DFT results

DFT-r2SCAN gives Sr6AgZn (No. 139) an electronic density of states at the Fermi level N(EF) of 0.60 per eV per atom.
DFT-r2SCAN gives Sr2LaRh (No. 129) an electronic density of states at the Fermi level N(EF) of 0.56 per eV per atom.
r²SCAN+rVV10 gives Sr2Ga (I4/mmm) an electronic density of states at the Fermi level N(EF) of 0.43 per eV per atom.
r²SCAN+rVV10 predicts that LaI (P63/mmc) has an electronic density of states at the Fermi level N(EF) of 0.18 per eV per atom.
DFT-r2SCAN predicts that SrCaZn (No. 107) has an electronic density of states at the Fermi level N(EF) of 0.62 per eV per atom.